DFT results

formula & space group & case & theory & remark & result \\
\hline
diamond (C) & - & substitutional iron atom, neutral charge state, defect density 1×10²⁰ cm⁻³ & PBEsol (partly with r2SCAN force constants) + T-matrix and Boltzmann transport & the same calculation in r2SCAN missed its lab check; from a small supercell, whose images affect the defect strongly & reduction in lattice thermal conductivity at room temperature 73 %; added lattice thermal resistivity Δ(1/κ_L) at room temperature 1.2 m K/kW \\
zinc-blende InP & F-43m & Ru on In's site, charge +1, no free-carrier scattering, 1e20 defects/cm³ & HSE06 (partly with r2SCAN force constants) + T-matrix and Boltzmann transport & the same calculation in r2SCAN missed its lab check on dopants that give free carriers; the defect's scattering is probably a little low; from a small supercell, whose images affect the defect strongly & reduction in lattice thermal conductivity at room temperature 46 %; added lattice thermal resistivity Δ(1/κ_L) at room temperature 12 m K/kW \\
α-Al2O3 & R-3c & magnesium substituting for aluminum, defects of charge -1 at 1×10²⁰ cm⁻³, no scattering by free electrons or holes, mean over crystal directions & PBEsol (partly with r2SCAN force constants) + T-matrix and Boltzmann transport & the same calculation in r2SCAN missed its lab check on dopants that give free carriers; the defect's scattering is probably a little low & reduction in lattice thermal conductivity at room temperature 3.7 %; added lattice thermal resistivity Δ(1/κ_L) at room temperature 1.1 m K/kW \\
4H-SiC & P6_3mc & erbium substituting for silicon, 4H phase, silicon k position, q = -1, 1×10²⁶ defects/m³, orientation-averaged, no scattering by free electrons or holes & r2SCAN + T-matrix and Boltzmann transport & this method missed its lab check on dopants that give free carriers; the defect's scattering is probably a little low & reduction in lattice thermal conductivity at room temperature 69 %; added lattice thermal resistivity Δ(1/κ_L) at room temperature 5.2 m K/kW \\
beta-Si3N4 & - & magnesium interstitial, defects of charge +2 at 1×10²⁰ cm⁻³, no scattering by free electrons or holes, mean over crystal directions & r2SCAN + T-matrix and Boltzmann transport & this method missed its lab check on dopants that give free carriers; the defect's scattering is probably a little low; this method makes the pure crystal's conductivity far too high; a defect's relative effect may be much too large; rough, as an atom is too loosely held to be harmonic & reduction in lattice thermal conductivity at room temperature 29 % \\
bixbyite In2O3 & - & platinum substituting for indium, 1 × 10²⁰ cm⁻³ defects in the +1 charge state on S6 indium sites, excluding phonon scattering by free carriers & r2SCAN + T-matrix and Boltzmann transport & this method missed its lab check on dopants that give free carriers; the defect's scattering is probably a little low & reduction in lattice thermal conductivity at room temperature 6.1 %; added lattice thermal resistivity Δ(1/κ_L) at room temperature 4.8 m K/kW \\
wurtzite GaN & - & niobium substituting for gallium, defects of charge +2 at 1×10²⁰ cm⁻³, no scattering by free electrons or holes, mean over crystal directions & PBEsol (partly with r2SCAN force constants) + T-matrix and Boltzmann transport & the same calculation in r2SCAN missed its lab check on dopants that give free carriers; the defect's scattering is probably a little low; from a small supercell, whose images affect the defect strongly & reduction in lattice thermal conductivity at room temperature 36 %; added lattice thermal resistivity Δ(1/κ_L) at room temperature 2.5 m K/kW \\
zinc-blende BP & F-43m & interstitial Cu, charge +1, no free-carrier scattering, 1e20 defects/cm³ & HSE06 (partly with r2SCAN force constants) + T-matrix and Boltzmann transport & the same calculation in r2SCAN missed its lab check on dopants that give free carriers & reduction in lattice thermal conductivity at room temperature 63 %; added lattice thermal resistivity Δ(1/κ_L) at room temperature 3.2 m K/kW \\
zinc-blende InAs & F-43m & C on In's site, charge +1, no free-carrier scattering, 1e20 defects/cm³ & HSE06 (partly with r2SCAN force constants) + T-matrix and Boltzmann transport & the same calculation in r2SCAN missed its lab check on dopants that give free carriers; the defect's scattering is probably a little low; from a small supercell, whose images affect the defect strongly & reduction in lattice thermal conductivity at room temperature 39 %; added lattice thermal resistivity Δ(1/κ_L) at room temperature 24 m K/kW \\
diamond cubic Si & Fd-3m & substitutional vanadium atom, 1 × 10^20 defects per cm^3, each with charge -1 and 2 unpaired electrons, no phonon scattering by free carriers & HSE06 (partly with r2SCAN force constants) + T-matrix and Boltzmann transport & the same calculation in r2SCAN missed its lab check on dopants that give free carriers; leaves out scattering by the defect's spin or reorientation; from a small supercell, whose images affect the defect strongly & reduction in lattice thermal conductivity at room temperature 50 %; added lattice thermal resistivity Δ(1/κ_L) at room temperature 5.7 m K/kW \\
wurtzite AlN & - & beryllium substituting for aluminum, defects of charge -1 at 1×10²⁰ cm⁻³, no scattering by free electrons or holes, mean over crystal directions & r2SCAN + T-matrix and Boltzmann transport & this method missed its lab check on dopants that give free carriers; the defect's scattering is probably a little low & reduction in lattice thermal conductivity at room temperature 24 %; added lattice thermal resistivity Δ(1/κ_L) at room temperature 0.91 m K/kW \\
zinc-blende GaAs & - & tin substituting for arsenic, defects of charge -1 at 1 × 10²⁰ cm⁻³, no scattering by free electrons or holes & HSE06 (partly with r2SCAN force constants) + T-matrix and Boltzmann transport & the same calculation in r2SCAN missed its lab check on dopants that give free carriers; the defect's scattering is probably a little low & reduction in lattice thermal conductivity at room temperature 27 %; added lattice thermal resistivity Δ(1/κ_L) at room temperature 8.1 m K/kW \\